{"compound": "a-SiO₂ with a surface OH coverage of 4.1 per nm²", "system": "reaction O-H* + HfCp2Cl2 → O-Hf(C5H5)2Cl* + HCl (HfCp2Cl2 = dichlorobis(cyclopentadienyl)hafnium) at a full inhibitor layer of acetic acid (bound by AcOH + OH* → C2H3O2* + H2O; 3.4 per nm²), A = 1.45 nm² per cell", "method": "r2SCAN+rVV10", "remark": "not checked against measurements; a spectator ligand has slipped on or left its metal; an unconfirmed saddle; one patch of a glass that a learned potential made; the slab has a lower form", "apparent barrier (transition state vs. separated reactants) [eV]": 1.81, "ETS − EIS, with the adsorbed state as initial state (IS) [eV]": 2.75, "ΔE‡ shift of the TS level by the inhibitor (inhibited − uninhibited, best site on each) [eV]": 2.26}
{"compound": "a-Al₂O₃ with a surface OH coverage of 7.2 per nm²", "system": "reaction [C6H6N]* + MoOF4 → F* + [C6H6N]MoOF3 at a full inhibitor layer of aniline (bound by aniline + OH* → C6H6N* + H2O; 4.5 per nm²), A = 1.11 nm² per cell", "method": "optB88-vdW//r2SCAN+rVV10", "remark": "not checked against measurements; from a constrained structure, not a true saddle; one patch of a glass that a learned potential made; the slab has a lower form; the top may be a constrained point on the way into the layer", "apparent barrier (transition state vs. separated reactants) [eV]": 0.32}
{"compound": "clean Ru(0001)", "system": "reaction MoO2Cl2 → MoO2Cl* + Cl* at a full inhibitor layer of ethanol (bound by EtOH → C2H5O* + ½ H2; 5.7 per nm²), less one molecule per cell,, A = 1.57 nm² per cell", "method": "r2SCAN+rVV10", "remark": "not checked against measurements; the inhibitors move aside, over an unknown barrier; the top may be a constrained point on the way into the layer", "apparent barrier (transition state vs. separated reactants) [eV]": -0.48}
{"compound": "β-Si₃N₄(0001) surface terminated with 6.0 Si-H and 6.0 NH groups per nm²", "system": "reaction N-H* + RuO4 → N-RuO3(OH)*, A = 1.50 nm² per cell", "method": "rev-vdW-DF2//r2SCAN+rVV10", "remark": "r2SCAN+rVV10 missed its lab check on barriers", "apparent barrier (transition state vs. separated reactants) [eV]": 1.26}